{"compound": "C16H12Te2", "space_group": "P21/c", "method": "DFT (LDA)", "remark": "doubtful", "electron effective mass [m0]": 9.14}
{"compound": "SiCl4", "space_group": "I-43m, No. 217", "system": "at 1 GPa", "method": "TASK", "remark": "doubtful", "electron effective mass [m0]": 5.87}
{"compound": "monoclinic AgCNS", "system": "+1.5% uniaxial strain along [100]", "method": "DFT-PBEsol", "electron effective mass [m0]": 0.61}
{"compound": "InI3", "system": "free-standing 2D crystal", "method": "DFT-r2SCAN", "electron effective mass [m0]": 1.31}
{"compound": "Cd3Be5S4Se4", "space_group": "P3m1", "method": "DFT-PBEsol", "electron effective mass [m0]": 0.21}
{"compound": "Au2CaGeS2Se2", "space_group": "C2, No. 5", "system": "-1.2% biaxial strain in the (100) plane", "method": "rev-vdW-DF2", "electron effective mass [m0]": 0.31}
{"compound": "SnPbSSe", "space_group": "Pmm2, No. 25", "method": "DFT (LDA)", "electron effective mass [m0]": 0.17}
{"compound": "Ca2Sr2SiGe", "space_group": "Imma, No. 74", "system": "-1.5% biaxial strain in the (001) plane", "method": "MVS", "electron effective mass [m0]": 0.44}
{"compound": "Mg4SSe2Te", "space_group": "Aem2, No. 39", "method": "N12", "electron effective mass [m0]": 0.23}
{"compound": "dry ice (CO2)", "system": "+3% uniaxial strain along [110], other dimensions held", "method": "r2SCAN+D3(BJ)", "electron effective mass [m0]": 0.70}
{"compound": "Ca3HfMn2O9", "space_group": "P-3m1", "system": "on the lattice of Sr3HfMn2O9", "method": "TASK", "remark": "doubtful", "electron effective mass [m0]": 0.76}
{"compound": "Cd3STe2", "space_group": "Imm2", "system": "-3% biaxial strain in the (001) plane", "method": "r2SCAN+rVV10", "electron effective mass [m0]": 0.10}
{"compound": "Ag6AsPO8", "space_group": "R3, No. 146", "system": "-4.5% biaxial strain in the (10-10) plane", "method": "DFT-r2SCAN", "remark": "doubtful: the cells may differ in a second way, such as a distortion that only some of them made, so their differences needn't come from the stated change", "electron effective mass [m0]": 0.40}
{"compound": "BiCuTe2", "space_group": "I-42d, No. 122", "method": "AK13", "electron effective mass [m0]": 0.72}
{"compound": "MoCs4S4", "space_group": "P-43m, No. 215", "method": "DFT-PBEsol", "remark": "doubtful: the gap is so narrow that the bands may be inverted", "electron effective mass [m0]": 1.20}
{"compound": "BiYO2Te", "space_group": "P2_1/m, No. 11", "method": "LDA (VWN)", "electron effective mass [m0]": 0.82}
{"compound": "HgLiRbSe2", "space_group": "I-4m2, No. 119", "method": "DFT-PBEsol", "electron effective mass [m0]": 0.12}
{"compound": "BaSrZr2O6", "space_group": "R3m", "method": "DFT-PBEsol", "remark": "doubtful: the result may have an error that comes from the set-up or the analysis", "electron effective mass [m0]": 0.59}
{"compound": "AgK2Br7", "space_group": "I4/mmm, No. 139", "method": "DFT-HSE06", "electron effective mass [m0]": 0.30}
{"compound": "K2NiF4-type Ca2GeO4", "space_group": "I4/mmm", "method": "DFT (LDA)", "electron effective mass [m0]": 0.43}
{"compound": "CSe2", "space_group": "Pa-3, No. 205", "system": "at 1.5 GPa", "method": "HSEsol", "electron effective mass [m0]": 1.33}
{"compound": "PbTlBr3", "space_group": "R-3c, No. 167", "method": "DFT-PBEsol", "electron effective mass [m0]": 0.69}
{"compound": "C2N2O6S2", "space_group": "C2/c, No. 15", "system": "at 1.5 GPa", "method": "r2SCAN+D3(BJ)-ATM", "electron effective mass [m0]": 3.50}
{"compound": "beta-tridymite SiO2", "system": "+2.25% shear strain between [11-20] and [0001]", "method": "DFT-HSE06", "electron effective mass [m0]": 0.60, "expt.": "SiO2 (amorphous): electron mass 0.5 m_e (film, tunnelling effective mass, thermally grown thin oxide, Fowler-Nordheim tunnelling)"}
{"compound": "HgBaKSb", "space_group": "P-43m, No. 215", "method": "TASK", "remark": "doubtful", "electron effective mass [m0]": 1.21}
{"compound": "Ga2TiF8", "space_group": "C2/m, No. 12", "method": "DFT-HSE06", "remark": "doubtful", "electron effective mass [m0]": 3.15}
{"compound": "BeLiNaGeSe4", "space_group": "I-4, No. 82", "system": "-0.5% uniaxial strain along [001]", "method": "DFT-HSE06", "electron effective mass [m0]": 0.67}
{"compound": "C7H8O", "space_group": "P2_1, No. 4", "method": "rVV10", "electron effective mass [m0]": 1.78}
{"compound": "C18H10Cl2", "space_group": "P-1, No. 2", "system": "at 1 GPa", "method": "r2SCAN+D3(BJ)-ATM", "remark": "doubtful", "electron effective mass [m0]": 4.35}
{"compound": "NaCl", "space_group": "R3m, No. 160", "system": "+3% biaxial strain in the (11-20) plane", "method": "DFT-r2SCAN", "electron effective mass [m0]": 0.49}
{"compound": "PbB2Te4", "space_group": "I422", "method": "DFT-HSE06", "remark": "doubtful", "electron effective mass [m0]": 0.41}
{"compound": "AlGaY2N4", "space_group": "C2/m, No. 12", "system": "+0.5% uniaxial strain along [010]", "method": "TASK", "remark": "doubtful", "electron effective mass [m0]": 0.38}